First-principles data

r2SCAN+D3(BJ) run on C12H12S4 [No. 14], under 8 GPa pressure finished: longest H bond length in the first coordination shell = 1.091 Å, relative volume change = -21.13 %
r2SCAN run on CuGaSe2 [P42/m] finished: strong-absorption onset (α = 10 μm⁻¹) = 2.749 eV, optical reflectivity at a wavelength of 589 nm = 20.78 %, refractive index at 589 nm = 2.675, 589 nm extinction coefficient = 0.000, refractive index at 193 nm = 2.271, 193 nm extinction coefficient = 1.755 [experiment: CuGaSe2 (I-42d): refractive index 2.97 (single crystal, at 810 nm)]
r2SCAN run on PbAl2ZrO6 (lead aluminum zirconium oxide) [No. 155] finished: cell volume per atom = 10.5 Å3/atom
HSE06 run on Mn-Ru-Pt-Ga compound MnRuPtGa [No. 160] finished: D(E) averaged from about 0.4 eV below to about 0.4 eV above E_F = 0.318 states/eV per atom, largest local spin magnetic moment μ_spin = 4.169 Bohr magnetons
WC run on VOCl, nanosheet finished: D(E) averaged from about 0.2 eV below to about 0.2 eV above E_F = 0.891 states/eV per atom, spin polarization P close to the Fermi level = 100 %, largest local spin magnetic moment μ_spin = 1.510 Bohr magnetons
r2SCAN run on WCoNi2Ge2 (tungsten cobalt nickel germanide) [No. 99] finished: cell volume per atom = 13.1 Å3/atom
MS-B86bl run on RbCuAlF6 (rubidium copper aluminum fluoride) [No. 149] (remark: doubtful: the average over energy may be far from the value at the Fermi level itself, and can even change the other way) finished: D(E) averaged from about 0.2 eV below to about 0.2 eV above E_F = 0.590 states/eV per atom
optB86b-vdW run on Ta5Mn4Ni [P4/mmm], +3% biaxial strain in the (001) plane, other dimensions held finished: D(E) averaged from about 0.2 eV below to about 0.2 eV above E_F = 0.652 states/eV per atom
PET-MAD-S 1.6 (machine-learned potential) run on ordered Nb3As0.75P0.25 [No. 202] (remark: without LO-TO splitting) finished: highest phonon wavenumber at q = 0 (without LO–TO splitting) = 264 cm⁻¹
SCAN run on GaAlBP3 [No. 8] finished: m_e* = 0.36 m₀
PBEsol run on RbLuTe2 (rubidium lutetium telluride) [No. 194] finished: lowest ω_opt(Γ) (< 0 if imaginary) = 26.17 cm⁻¹, average high-frequency dielectric constant = 6.926, long-wavelength refractive index n_∞ averaged over polarisation directions = 2.632, birefringence (n_e − n_o) = -0.415
r2SCAN+SOC run on SnSi7C3Ge5 [No. 160] (remark: doubtful: it includes the strain energy of another functional's geometry) finished: enthalpy of formation = 0.33 eV per atom
PBEsol run on LuAuSSe [No. 12] finished: hole effective mass (harmonic mean over directions) = 0.288 m₀
DD-RSH-CAM run on Sc2S2Te [No. 71], ε_biax = +3% in the (001) plane finished: theoretical direct gap E_g,dir = 2.231 eV
HSE06 run on Cd3Zn2Se4Te [R3m] finished: enthalpy of formation = -0.72 eV per atom
MACE-MPA-0 (machine-learned potential) run on BaCdS2O8 [No. 148] finished: single-crystal elastic constant C44 = 28.62 GPa, Poisson's ratio (Voigt–Reuss–Hill average) = 0.282, polycrystalline longitudinal elastic wave velocity v_l = 4.183 km/s, v_t (polycrystal) = 2.303 km/s, Debye temperature from elastic constants = 315.2 K